Computed values

the gas-phase reaction GeH2(py) → GeH2 + pyridine (py: pyridine) was studied in CCSD(T)//PBE0-D3(BJ) (remark: not checked against measurements), where its bond strength as the dissociation enthalpy at T = 298 K equals 104.4 kJ/mol.
the gas-phase reaction AsCl2(hmds) → AsCl2 + hmds (hmds: bis(trimethylsilyl)amido) was studied in CCSD(T)//PBE0-D3(BJ) (remark: not checked against measurements), where its bond strength as the dissociation enthalpy at T = 298 K equals 317.7 kJ/mol.
Within ωB97M(2)//PBE0-D3(BJ), the gas-phase reaction SbH2(OtBu) → SbH2 + OtBu (remark: not checked against measurements) is found to have a bond strength as the dissociation enthalpy at T = 298 K of 275.5 kJ/mol.
the gas-phase reaction Ge(NEt2)4 → Ge(NEt2)3 + NEt2 was studied in PBE0-D3(BJ) (remark: not checked against measurements), where its bond strength as the dissociation enthalpy at T = 298 K equals 284.5 kJ/mol and its entropy of reaction at 298 K and 1 bar equals 234 J/(mol K).